With r²SCAN, we obtain for a Ga atom (bonded to 4 O; to 5 O without the defect; 3.92 Å from the defect) at an O vacancy holding one H (charge -1; as H on metal; the missing O was bonded to 3 Ga; nearest metals Ga at 1.8 Å, Ga at 1.8 Å, Ga at 2.6 Å, Ga at 3.4 Å and Ga at 3.5 Å) in amorphous In-Ga-O with In:Ga = 1:5 (remark: not checked against measurements; a learned potential made the glass; metals trap two of the electrons, and in HSE06 such forms are almost never as stable as charge +1; includes a lasting rearrangement of the glass; without the cell's charged background, about 0.2 eV higher per unit of positive charge; with the core hole its sign may differ) an initial-state gallium 1s core-electron binding energy minus its mean value in the film without defects of -0.11 eV and an initial-state ΔBE(Ga 1s) vs. the same atom without the defect of 0.00 eV.